First-principles data

| Crystal | Space group | Theory | Structural energy difference relative to the Imma form [meV per atom] |
|---|---|---|---|
| calcium hafnate (CaHfO3) | R-3 | PET-MAD-S 1.6 (machine-learned potential) | 9.57 |